Computed values

clean (010) face of orthorhombic NiSi (Pnma, shortest axis b), surface Ni atom (bonded to 4 Si, and to In of the adsorbate; level with the adsorbate-free surface's top heavy atom) beside reacted InCl3 (split into In (on Ni) and 3 × Cl (on Si)), coverage 0.89 × 10¹⁴ cm⁻²
functional: r2SCAN ΔSCF on r2SCAN+rVV10 geometries
remark: its lab check passed, but had no case like this; the thin slab distorts; the surface is metastable, as it has a lower form; other products may be lower
core-level Ni 2p3/2 binding-energy shift (relative to the substrate's own line): -0.54 eV
initial-state part of the Ni 2p3/2 shift (relative to the substrate's own line): -0.66 eV
final-state (screening) part of the Ni 2p3/2 shift (relative to the substrate's own line): 0.12 eV